First-principles data

* Ge5Si4C in Imm2, at 2.5 GPa: GFN1-xTB (tight binding) cell volume per atom 20.1 Å³/atom
* As₄Ga₂In₃P in Cm, No. 8: DFT (r2SCAN) electron effective mass 0.03 m_e